Crystal & Case & Theory & Remark & Shortest Ru-Ru bond length at the adsorbate/surface interface [Å] & Closest Cl(ads)–Ru(surf) contact [Å] & Longest Ru-Cl bond length in the adsorbate [Å] \\
\hline
RuCl4 adsorbed on Al-terminated RuAl(100) precovered with 22.3 Ru per nm² & 1.07 nm² cell & rev-vdW-DF2 & the surface itself rearranges; the program warned about an electronic state; the layer rearranges into a lower form than its reference; it may split as it lands; the layer has a lower arrangement that the search missed; the layer is metastable & 2.59 & 2.34 & 2.45 \\